Within PBEsol, the band of the Si-O stretch of OH bonded to Si (the lower in wavenumber of 2 such; 3 modes per cell) at the reacting site after the step Ge-O-H* + HfCl4 → Ge-O-HfCl3* + HCl (earlier: GeCl4 binds at O-H and loses Cl as HCl, then H2O replaces the grafted group's Cl with OH, releasing HCl (three times)) on hydroxylated α-cristobalite SiO2(101) (single silanols, 4.9 OH/nm²) (1.6 nm² cell) (remark: not checked against measurements; the product may have lower forms) is found to have an IR intensity per cell from the dynamic dipole normal to the surface of 220 km/mol.
Within PBEsol, the band of the symmetric Si-C stretch of CH3 bonded to Si (mixed with the Al-N stretch of NH bonded to Al and Si; Si-N stretch of NH bonded to Al and Si; the lower in wavenumber of 2 such; one mode per cell) at the reacting site after the step N-H* + SiMe3(NMe2) → N-SiMe3* + HNMe2 on NH2/H-terminated AlN(10-10) (one NH2 on each surface Al, one H on each surface N) (0.9 nm² cell) (remark: not checked against measurements; the product may have lower forms; less sure, as it couples to atoms that were held) is found to have an IR intensity per cell from the dynamic dipole normal to the surface of 2.7 km/mol.